Simulation summary

Formula, Space group, Method, Cell volume per atom [Å^3/atom]
CaInClBr2, Cmcm, r2SCAN, 31.4
monoclinic CaRu2S5O, Cm, PBEsol, 16.0
monoclinic ordered InTa0.75Nb0.25O4, C2, r2SCAN, 12.2
Co2ZnSi, P4/mmm, r2SCAN+rVV10, 10.7
cubic MgZrRhIn, F-43m, r2SCAN+SOC, 18.0
In2SeS, Pmn21, r2SCAN+D3(BJ)-ATM+SOC, 28.2
tetragonal ScV2Ga4, I4/mmm, r2SCAN, 15.3
Li2CdSiTe4, I-42m, rMS-RPBEl, 31.7